Calculated properties

crystal	case	functional	hole conductivity effective mass (directional harmonic mean) [m₀]	strain energy E_s [meV per atom]	mean in-plane stress σ_∥ (positive = tensile) [GPa]
rhombohedral AlLaO₃	+3% biaxial strain in the (0001) plane	r²SCAN	1.068	25.94	12.45